Simulation summary

According to LDA, PbLuO2F (Pnma, no. 62) (compare: mixture) has a volume in the local-density approximation of 15.01 Å^3/atom and a formation energy in the local density approximation of -2.959 eV per atom.

At the LDA level, La(OH)3·5H2O (Cm) (compare: mixture) shows a volume in the local-density approximation of 8.59 Å^3/atom and a formation energy in the local density approximation of -1.590 eV per atom.

At the LDA level, CsCuF3 (Pbcn) (compare: structure) shows a volume in the local-density approximation of 16.59 Å^3/atom, a formation energy in the local density approximation of -2.197 eV per atom and a largest atomic magnetic moment in the local density approximation of 0.67 μ_B.

According to LDA, Ta5WTe2 (P4mm, no. 99) (compare: mixture) has a volume in the local-density approximation of 19.41 Å^3/atom and a formation energy in the local density approximation of -0.156 eV per atom.

At the LDA level, LiTl2GaF6 (Fm-3m, no. 225) (compare: mixture) shows a volume in the local-density approximation of 12.86 Å^3/atom and a formation energy in the local density approximation of -2.547 eV per atom.